a-In–Ga–Zn–O with cation ratio In:Ga:Zn = 3:2:1, O atom (bonded to 2 In and 1 Zn at 1.94 to 2.08 Å), non-defective cell, melt-quench realization 4 | HSE06 on r2SCAN geometries (remark: such values missed their lab check; a learned potential made the glass) | quadrupole coupling C_Q of ¹⁷O 6.03 MHz
a-GaZnO (Ga:Zn = 1:1), O atom (bonded to 1 Ga and 2 Zn; 3.23 Å from the defect) at interstitial H (charge -1; as H on metal; nearest metals Zn at 1.7 Å, Ga at 1.8 Å, Zn at 3.1 Å, Zn at 3.2 Å and Ga at 3.2 Å) | LAK on r2SCAN geometries (remark: such values missed their lab check; a learned potential made the glass; usually not the lowest form at this charge) | quadrupole coupling C_Q of ¹⁷O 4.95 MHz
a-In–Ga–Zn–O with cation ratio In:Ga:Zn = 5:1:3, O atom (bonded to 1 In, 1 Ga and 2 Zn at 1.86 to 2.37 Å), non-defective cell, melt-quench realization 6 | HSE06 on r2SCAN geometries (remark: such values missed their lab check; a learned potential made the glass) | quadrupole coupling C_Q of ¹⁷O -3.77 MHz
a-In–Ga–Zn–O with cation ratio In:Ga:Zn = 5:1:6, O atom (bonded to 1 In and 3 Zn; 3.49 Å from the defect) (the higher in coupling of 2 such) at an O vacancy with one H 3.7 Å away (charge -1; as H on metal; the missing O was bonded to 2 In and 2 Zn; the metals nearest to the vacant site are Zn at 1.8 Å, In at 2.0 Å, Zn at 2.3 Å, In at 2.7 Å and In at 3.4 Å) | r2SCAN (remark: such values missed their lab check; a learned potential made the glass; it may ionize in a larger cell; metals trap two of the electrons, and in HSE06 such forms are almost never as stable as charge +1) | quadrupole coupling C_Q of ¹⁷O 2.95 MHz | field-gradient asymmetry η 0.64
non-crystalline Ga2O3, O atom (bonded to 3 Ga at 1.83 to 1.89 Å), non-defective cell, melt-quench realization 5 | HSE06 on r2SCAN geometries (remark: such values missed their lab check; a learned potential made the glass) | quadrupole coupling C_Q of ¹⁷O 4.46 MHz
a-GaZnO (Ga:Zn = 2:1), O atom (bonded to 2 Ga and 1 Zn; 2.63 Å from the defect) at an O vacancy holding one H (charge -1; as H on metal; the missing O was bonded to 3 Ga; nearest metals Ga at 1.5 Å, Ga at 1.7 Å, Ga at 2.1 Å, Zn at 3.6 Å and Ga at 3.6 Å) | LAK on r2SCAN geometries (remark: such values missed their lab check; a learned potential made the glass; metals trap two of the electrons) | quadrupole coupling C_Q of ¹⁷O 6.09 MHz
a-InGaO (In:Ga = 3:1), O atom (neighbours In at 2.02 Å (which has 4 O), In at 2.10 Å (5 O), In at 2.12 Å (6 O); 3.16 Å from the defect) at an O vacancy (charge +2; the missing O was bonded to 2 In and 1 Ga; nearest metals Ga at 2.1 Å, In at 2.5 Å, In at 2.7 Å, In at 3.1 Å and In at 3.2 Å) | r2SCAN (remark: such values missed their lab check; a learned potential made the glass) | quadrupole coupling C_Q of ¹⁷O 3.41 MHz | field-gradient asymmetry η 0.73
a-In–Ga–Zn–O with cation ratio In:Ga:Zn = 1:2:1, O atom (neighbours Ga at 1.93 Å (which has 4 O), Ga at 1.93 Å (4 O), Zn at 1.99 Å (4 O), Zn at 2.20 Å (4 O); 2.36 Å from the defect) at an O vacancy (charge +2; the missing O was bonded to 1 In, 2 Ga and 1 Zn; nearest metals In at 2.2 Å, Ga at 2.3 Å, Ga at 2.3 Å, Zn at 2.4 Å and Ga at 3.2 Å) | HSE06 on r2SCAN geometries (remark: such values missed their lab check; a learned potential made the glass; includes a lasting rearrangement of the glass; the sign means little, as η is near 1) | quadrupole coupling C_Q of ¹⁷O 2.24 MHz | field-gradient asymmetry η 0.88